Simulation summary

* ordered Mg0.5Hg0.5Se (R3m), As incorporated on the Se sublattice (next to 1 Hg and 3 Mg), with 12.5% arsenic: GGA-PBE lattice constant a 4.342 Å, lattice constant c 21.08 Å, mean distance from the doped site to its 4 nearest neighbours 2.599 Å, change in volume per atom -0.379 %